Simulation summary

| formula | symmetry | method | effective density of valence states at 300 K [per cm³] | distance to the next valence band of its spin [eV] | distance to the valence top of the other spin [eV] |
|---|---|---|---|---|---|
| VO₁₂S₃ | P1̄, no. 2 | r2SCAN+rVV10 | 4.4e+20 | 0.14 | 0.29 |